Computed values

At the DFT-HSE06 level, the F–Sr complex (FO–SrZr) in monoclinic zirconium dioxide (No. 14) (charge 0, spin 1/2, on the O site with 3 Zr at a mean 2.09 Å, about C1 symmetry, nucleus: Sr with 1 F at 2.30 Å and 6 O at 2.32 to 2.48 Å, part of the defect, 2.38 Å from the atom with the most spin) (remark: this charge is never the stable one; the isotropic part lacks core polarization) shows a ⁸⁷Sr hyperfine principal value A1 (ordered by increasing magnitude) of -11.7 MHz, an intermediate-magnitude principal value of the ⁸⁷Sr hyperfine tensor of -11.8 MHz and a largest-magnitude principal value of the ⁸⁷Sr hyperfine tensor of -27.6 MHz.
According to ωB97M-V/C-PCM//B3LYP-D4 with no outer waters, the aqueous-phase process [Mo(H2O)6]³⁺ + C6H5O7³⁻ → [Mo(C6H5O7)(H2O)3] + 3 H2O (ligand, in any protonation state: citrate) (remark: the same calculation in ωB97M-V/SMD missed its lab check) has a log₁₀ K_bind (25 °C) of 54.7.
At the LAK on r2SCAN geometries level, an In atom (neighbours O at 2.08, 2.08, 2.09, 2.20 and 2.28 Å; nearest metal Zn at 3.09 Å; 4.31 Å from the defect) at an O vacancy holding one H (charge 0; as H on metal; the missing O was bonded to 2 In and 2 Zn; nearest metals In at 2.0 Å, Zn at 2.2 Å, Zn at 2.2 Å, In at 2.2 Å and Ga at 2.7 Å) in low-density amorphous InGaZnO4 (5.24 g/cm³) (remark: not checked against measurements; a learned potential made the glass; it may ionize in a larger cell; the isotropic part lacks core polarization; this form is never the stable one in HSE06) shows an A_iso(¹¹⁵In) of 116 MHz, an A_min(¹¹⁵In) (hyperfine principal value of smallest magnitude) of 111 MHz, a ¹¹⁵In hyperfine coupling tensor principal component (intermediate in magnitude) of 112 MHz and a largest-magnitude principal value of the ¹¹⁵In hyperfine tensor of 124 MHz.
At the HSE06 on r2SCAN geometries level, a Ga atom (bonded to 4 O; 2.45 Å from the defect) at interstitial H (charge +1; as a hydroxyl; nearest metals Ga at 2.5 Å, In at 2.5 Å, In at 2.6 Å, In at 2.6 Å and In at 3.1 Å) in amorphous In-Ga oxide (In:Ga = 3:1) (remark: such values missed their lab check; a learned potential made the glass) shows a ⁷¹Ga quadrupole coupling C_Q (eQV_zz/h) of 22.8 MHz.
At the ωB97X-D3(BJ) level, gaseous Fe(CO)4(N2) (name: tetracarbonyl(dinitrogen)iron) shows a widest angle at iron between Fe–C and Fe–N bonds of 180 °.
According to DFT-HSE06, interstitial-type O defect near the boundary of a SiO2 layer on Si3N4 (1.4 Å inside a-Si3N4 from interface 2, Si coordination number 2 (q = +2) and 2 (q = -2)) (remark: one site in one model; the defect moves or rebonds away from this site; its depth differs with its charge) has a total spin magnetic moment (q = +2) of 0.00 Bohr magnetons, an O–Si bond length, the shortest bond of the O atom, in charge state +2 of 1.592 Å and an IAO charge on the oxygen atom (q = +2) of -0.89 e.
At the DFT-PBEsol level, palladium silicide (No. 189) (Fe2P-type, uniaxial tension along [10-10], other stress components relaxed) (remark: past the first instability in r2SCAN) shows a Cauchy stress at 20% tensile strain of 13.4 GPa, a Cauchy stress at 22.5% tensile strain of 13.9 GPa, a Cauchy stress at 25% tensile strain of 14.0 GPa, a Cauchy stress at 27.5% tensile strain of 14.1 GPa, a Cauchy stress at 30% tensile strain of 14.1 GPa and a Cauchy stress at 32.5% tensile strain of 14.2 GPa.
At the rev-vdW-DF2 level, the band of the O-H stretch of OH bonded to Si (2 modes per cell) at the reacting site after the step O-MoOCl3* + H → O-MoOCl2* + HCl (earlier: MoOCl4 binds at O-H and loses Cl as HCl) on α-cristobalite SiO2(101) with 4.9 single silanols per nm² (1.6 nm² cell) (remark: the product may have lower forms) shows a mean bond distance of the stretching bonds of 0.976 Å.
According to RPBE//rev-vdW-DF2, the reaction vtms* → Si(CH3)2(CHCH2)* + CH3* on Al/Cu-terminated θ-CuAl2(101) (vtms: vinyltrimethylsilane, SiC5H12) (remark: the reactant is unbound in this method, so this means little) has a forward activation barrier from the adsorbed reactant of 1.65 eV.
According to DFT-r2SCAN, substitutional Ni on the N site (NiN) in ditungsten nitride (No. 141) has a q_Bader(Ni) of -0.91 e, a local magnetic moment on Ni of 0 Bohr magnetons, a defect relaxation volume of 10.4 Å³ and a shortest nickel-tungsten distance of 2.17 Å.
At the PBEsol ΔSCF on r2SCAN+rVV10 geometries level, a surface O atom (bonded to 2 Al, and to Co of the adsorbate; accepting an H bond from O; 0.1 Å below the adsorbate-free surface's top heavy atom) beside the adsorbed product of the step O-H* + CoCp2 → O-Co(C5H5)* + CpH on hydroxylated alpha-phase Al2O3 (0001) with 15.3 × 10¹⁴ bridging OH groups per cm² (θ = 0.73 nm⁻²) (remark: its lab check passed, but had no case like this; the program warned about the relaxation's electronic state; the product may have lower forms) shows an O 1s binding energy (referenced to the vacuum level of the adsorbate-free surface, calibrated to one measured line) of 533.29 eV and an O 1s BE shift from the substrate signal of -1.05 eV.
According to DFT-HSE06, Al on Zr's site next to N on O's site in HfZrO4 (Pc) (polar orthorhombic phase, Hf and Zr in alternate (001) planes, charge -1, spin 1/2, on the O site with 1 Hf and 2 Zr at a mean 2.11 Å, about C1 symmetry, nucleus: Hf with 6 O at 2.02 to 2.32 Å and 1 N at 2.22 Å, 2.22 Å from the atom with the most spin) has an atomic spin population (Voronoi partitioning) of -0.004 electrons, a s-orbital spin population in the atom's PAW sphere of -0.001 electrons and a Nd↑ − Nd↓ in the atom's PAW sphere of -0.006 electrons.